Computed values

compound, case, theory, distance between Rh and its nearest neighbor O in the -3 charge state [Å], off-centre displacement of the Rh atom at charge -3 [Å]
monoclinic ZrO₂, Rh-on-Zr substitution, DD-RSH-CAM, 2.00, 0.90